LDA (VWN) gives CuNi3 (space group Pm-3m) (at 8 GPa) (remark: doubtful) a net moment of 0.30 μB/atom. DFT-LDA gives VAl3O6 (space group R3) (+2% biaxial strain in the (0001) plane) a net moment of 0.20 μB/atom. optB88-vdW gives Sc2CoMoO6 (space group C2/m) a net moment of 0.28 μB/atom. PW91 predicts that TaCoNiSi2 (space group I-4m2) (on the lattice of HfCoNiSi2) has a net moment of 0.14 μB/atom.